r²SCAN+rVV10 run on Sr(OH)2·2H2O [Cm] finished: net magnetization = 0.00 μB per atom
GGA-PBE run on GeIrI [Pca2_1] finished: E_form = -0.10 eV atom⁻¹
r²SCAN run on CuMnO3 [Cmmm] finished: E_form = -1.49 eV atom⁻¹
r²SCAN+U run on TiTcO4 [C2/m] finished: atomic volume = 10.7 Å3/atom
r²SCAN+rVV10 run on CsLaTc2O6 [Fm-3m] finished: calculated direct band gap = 1.50 eV
r²SCAN run on NbAl5 [P4/nmm] finished: atomic volume = 15.9 Å3/atom
DD-RSH-CAM with spin-orbit coupling run on Ba(N3)2 [I422] finished: calculated DD-RSH-CAM minimum direct gap minus fundamental gap = 0.08 eV
r²SCAN run on LuB2C2 [I4/mcm] finished: mass density = 7.54 g/cm³, energy relative to competing phases = 47 meV per atom, atomization energy per atom = 6.85 eV atom⁻¹, electronic density of states at the Fermi level N(EF) = 0.17 per eV per atom